* SrTa2O6 in P4/mmm, #123: PET-OMat, on slabs that it relaxed and DFT didn't weighted surface energy of the Wulff shape (slabs relaxed by MLIP only) 0.82 J m⁻², surface area contribution of the main facet family to the equilibrium morphology (slabs optimised with an ML potential alone) 44 %, equilibrium morphology flatness (slabs optimized with a machine-learning force field alone) 1, equilibrium morphology elongation from slabs optimized solely with a machine-learned force field 1.33, sphericity of the equilibrium crystal shape (MLIP-only slab relaxation) 0.87
* Si in P41212: PET-OMat, on slabs that it relaxed and DFT didn't weighted surface energy of the Wulff shape (slabs relaxed by MLIP only) 1.29 J m⁻², surface area contribution of the main facet family to the equilibrium morphology (slabs optimised with an ML potential alone) 33 %, equilibrium morphology flatness (slabs optimized with a machine-learning force field alone) 1, equilibrium morphology elongation from slabs optimized solely with a machine-learned force field 1.03, sphericity of the equilibrium crystal shape (MLIP-only slab relaxation) 0.98
* BaRhSbF in P4/nmm, #129, face: (0 0 1): PET-OMat, on slabs that it relaxed and DFT didn't weighted surface energy of the Wulff shape (slabs relaxed by MLIP only) 0.47 J m⁻², surface area contribution of the main facet family to the equilibrium morphology (slabs optimised with an ML potential alone) 51 %, equilibrium morphology flatness (slabs optimized with a machine-learning force field alone) 1.12, equilibrium morphology elongation from slabs optimized solely with a machine-learned force field 1, sphericity of the equilibrium crystal shape (MLIP-only slab relaxation) 0.90, Wulff-shape A_{001}/A_total (MLFF-only slab relaxation) 11 %